First-principles data

formula; system; method; remark; result
reaction Ni(Me-amd)* → Ni(CH3NC(CH3)NCH2)* + H* on Ni(111); Me-amd: N,N'-dimethylacetamidinate; harmonic transition-state theory on r2SCAN+rVV10//rev-vdW-DF2; the same calculation in rev-vdW-DF2 missed its lab check on barriers; "log10 of the rate constant of the forward reaction in s⁻¹ at 200 °C 6.4; log10 of the rate constant of the forward reaction in s⁻¹ at 300 °C 7.6; log10 of the rate constant of the forward reaction in s⁻¹ at 400 °C 8.5; log10 of the backward rate constant in site⁻¹ s⁻¹ at 300 °C and unit coverages 5.0"
the Σ3 (55-1)/(117)[1-10] asymmetric tilt grain boundary in fluorite NiSi2; -; LAK + Landauer transport; the same calculation in r2SCAN missed its lab check on pure metals' clean boundaries; "resistance–area product (RA) 4.19 fΩ m²; electron reflection coefficient R (mean), (55-1) side incidence 69.1 %; electron reflection coefficient R (mean), (117) side incidence 67.5 %; Landauer–Büttiker conductance per unit area 0.1629 ×10¹⁵ S/m²"
the gas-phase dissociative electron attachment e⁻ + InMe2Br → InMe2⁻ + Br; -; B2GP-PLYP-D3(BJ)//ωB97X-D3(BJ); not checked against measurements; Eth (thermochemical, 0 K) 2.58 eV
a shorted capacitor of wurtzite AlN (0001) between Ni(110) electrodes; 8 cation planes thick, fcc Ni strained to fit the film, abrupt single-domain model; r2SCAN+rVV10; "this method missed its lab check; includes any change in the interface's bonding"; "change in electron barrier height on polarisation reversal (pointing away from the electrode minus towards it) 0.68 eV; n-type SBH difference between polarization states (away from minus toward the electrode, scaled to large film thickness) 0.70 eV; effective charge-screening length l_eff 0.023 Å"
hydroxylated α-cristobalite SiO2(101) (4.9 OH/nm², single silanols); etch step (*O)3SiF + HBr(g) → (*O)2SiBrF + *OH (HBr breaking the Si-O back bond), in-plane cell area of 1.63 nm²; RPBE//r2SCAN+rVV10; not checked against measurements; "ΔE_ads prior to reaction (< 0 when bound) -0.05 eV; ΔE (separated reactants → product) 1.42 eV; reaction energy from separated reactants to product at the most favorable site found 0.65 eV"
ruthenium interstitial in amorphous Y2Si2O7; net charge 0, mean of per-cell minimum-energy sites; PBEsol on r2SCAN geometries; "not checked against measurements; a learned potential made the glass"; "heat of solution relative to bulk Ru 3.86 eV; solution energy relative to a free Ru atom -3.91 eV"
monoclinic P21/c HfO2; coherent with the (001) plane of the polar phase at +3% biaxial strain, in its own most stable orientation; r²SCAN; not checked against measurements; "mean static dielectric constant at fixed strain 18.1; clamped out-of-plane static permittivity, with the long and twofold axes both in the film plane 20.1; tr(ε∞)/3 4.53; smallest principal component of the clamped static dielectric tensor 15.4; median principal value of the static relative permittivity tensor, constant strain 18.8; ε_max^S (static, largest principal value) 20.2"
wurtzite AlN with Lu on 33.3% of the cation sites; (0001) film at +3% biaxial strain, one quasi-random Al32Lu16N48 cell, lowest unconstrained path found for polarization reversal in 48 formula units; r²SCAN; not checked against measurements; polarisation switching barrier 40.4 meV per formula unit